Computed values

## CaZn4Ga2Ge2 (space group P4/mmm)
r²SCAN results
net magnetization: 0.00 Bohr magnetons per atom